DFT results

Crystal	Space group	Case	Method	Remark	Result
Y3Au5(10-10) surface	No. 189	6.3 Å thick	r²SCAN+SOC	doubtful: it includes the strain energy of another functional's geometry	surface energy 1.31 J/m²
Cd3Hg2S4Se	No. 22	-	r2SCAN	-	lattice constant a 5.950 Å; lattice constant b 5.951 Å; lattice constant c 29.72 Å
Ge7Si	No. 6	neutral vacant germanium site (site 4 of 7), Si-rich limit, 32-atom supercell	optPBE-vdW	doubtful: it includes the strain energy of another functional's geometry	formation energy 1.91 eV
Cr2WMoC4	Pmm2	Co substituting for Cr (site 2 of 2), 1 in 8	SevenNet-l3i5 (machine-learned potential)	-	substitution energy 1.06 eV
AgCuGa2Se2Te2	No. 5	substitutional antimony on the tellurium site, 1 out of 10	HSE06	-	substitution energy 1.49 eV
Pd8SbTe2	No. 12	-	PBEsol+DMFT	-	calculated band gap 0.00 eV
Ag2Au6Al	No. 71	-	r2SCAN	-	bulk modulus 140 GPa
IrPtGe2(0 0 1) surface	No. 11	6.2 Å thick	BEEF-vdW	doubtful: it includes the strain energy of another functional's geometry	surface energy 1.28 J/m²
NbSn3S8	C2/m	-	BEEF-vdW	doubtful: it includes the strain energy of another functional's geometry	formation energy -0.54 eV per atom
SiP	R3m	sheet, 4 layers	r2SCAN	-	mean electron effective mass 0.25 electron masses
NbCr2Se6	No. 12	-	r²SCAN+rVV10	-	density of states within about 0.4 eV of the Fermi level 0.359 states/eV per atom; spin polarisation near the Fermi level 43.03 %; largest spin moment on one atom 2.961 μB
PtZnIn(1 1 0) surface	No. 216	4.3 Å thick	r²SCAN+SOC	doubtful: it includes the strain energy of another functional's geometry	surface energy 0.98 J/m²